* HfTaAu (space group P4/nmm), (100) surface, 8.6 Å film: HSE06 (remark: doubtful: it includes the strain energy of another functional's geometry) surface energy γ 2.25 J/m^2
* SnO2 (space group Pnma), (0 0 1) surface plane, 11.3 Å film: vdW-DF2 (remark: doubtful: it includes the strain energy of another functional's geometry) surface energy γ 0.63 J/m^2
* FePt2Au (space group R-3m), (11-20) surface, 8.3 Å film: HSE06 (remark: doubtful: it includes the strain energy of another functional's geometry) surface energy γ 1.58 J/m^2
* AlCoIrTi (space group P4mm), (1 1 0) surface plane, 10.6 Å film: SG4 (remark: doubtful: it includes the strain energy of another functional's geometry) surface energy γ 1.95 J/m^2
* MgZr3Co2 (space group P4/mmm), (110) surface, 4.3 Å film: PET-OMat-S (machine-learned potential) surface energy γ 1.06 J/m^2
* Al2Cu3Au2 (space group C2/m), (0 0 1) surface plane, 6.3 Å film: PET-OMAD-S (machine-learned potential) surface energy γ 1.18 J/m^2
* Sn2Pd8Pt (space group Immm), (0 0 1) surface plane, 5.9 Å film: PBEsol surface energy γ 1.60 J/m^2
* CuNaF3 (space group Pnma), (1 0 0) surface plane, 5.6 Å film: PET-OMat-S (machine-learned potential) surface energy γ 0.26 J/m^2